DFT results

orthorhombic Ba1 Ca1 Se6 in Amm2 by DFT (r2SCAN) (remark: doubtful: the cell and its end members may not have kept one structure) => alloy formation enthalpy from the Cmcm parent compounds BaSe3 and CaSe3 26.00 meV/atom